DFT results

formula; functional; minimum interfacial distance [Å]; interfacial dipole energy [eV]
R-3m Pt3Te4(0001) on Pnma YAlO3(110); r2SCAN+rVV10; 2.94; 0.07
RuAl(100)/Si3Ge(110) [diamond structure (100)] interface; r2SCAN+rVV10; 2.29; -0.07